Simulation summary

[PBEsol on HSE06 geometries] c-silicon, substitutional Bi impurity (BiSi), charge 0, spin 1/2, about Td symmetry, nucleus: Si with 4 Si at 2.36 Å, 5.91 Å from the atom with the most spin, mean of 24 alike (remark: the cell is far too small for this state): site spin magnetisation (Voronoi-cell integration) = 0.004 electrons
[PBEsol on HSE06 geometries] monoclinic HfO2 [P21/c], Nb on Hf's site next to Sn on Hf's site, charge 0, spin 1/2, about C1 symmetry, nucleus: Nb with 7 O at 1.98 to 2.27 Å, part of the defect and with the most spin: site spin magnetisation (Voronoi-cell integration) = 0.633 electrons
[r2SCAN on HSE06 geometries] monoclinic zirconium oxide [No. 14], F-Cl pair (F_i–Cl_O), charge -1, spin 1/2, on the O site with 3 Zr at a mean 2.09 Å, about C1 symmetry, nucleus: Zr with 7 O at 2.06 to 2.28 Å, 3.16 Å from the atom with the most spin: site spin magnetisation (Voronoi-cell integration) = 0.138 electrons
[HSE06 hybrid DFT] 3C-SiC [F-43m], Fe on Si's site, 3C polytype, charge +2, spin 1, about Td symmetry, nucleus: Si with 4 C at 1.88 to 1.89 Å, 4.37 Å from the atom with the most spin, mean of 6 alike (remark: may be spin-contaminated): site spin magnetisation (Voronoi-cell integration) = 0.000 electrons